When orthorhombic O4 Ru1 Ta1 [Cmmm, no. 65] is calculated with PBEsol (remark: doubtful: it includes the strain energy of another functional's geometry), the formation energy from the elements is -1.93 eV/atom.